DFT results

Compound & Symmetry & Theory & Result \\
\hline
GaVO4 & Immm & DFT-r2SCAN & average volume per atom 11.2 Å³ per atom \\
BeIrSr$_{2}$ & R3m, rhombohedral & r2SCAN+rVV10 & net magnetization 0.00 μB per atom \\
ZnBi$_{2}$O$_{4}$ & P2$_{1}$/c, monoclinic & r2SCAN+rVV10 & theoretical band-gap energy 2.95 eV \\
NiGeSe & Pca2$_{1}$, orthorhombic & DFT-r2SCAN & bulk modulus B 113 GPa \\
IrSiS & P2$_{1}$/c, monoclinic & r2SCAN, without spin-orbit coupling, averaged at 300 K, over all directions & average hole effective mass 0.42 m_e \\
triclinic GdIn$_{7}$Se$_{20}$ & P1 & DFT-HSE06 & theoretical band-gap energy 1.85 eV \\
Ta$_{5}$BiAg$_{5}$LiK$_{4}$Cs$_{8}$Te$_{24}$ & F222, orthorhombic & r2SCAN+rVV10 & average volume per atom 38.9 Å³ per atom \\
MgGaAlSnN4 & I-4 & DFT-r2SCAN & ρ$_{calc}$ 5.00 g cm⁻³; E$_{hull}$ (compound itself excluded from the hull) 35 meV/atom; cohesive energy E$_{c}$ 4.61 eV atom⁻¹ \\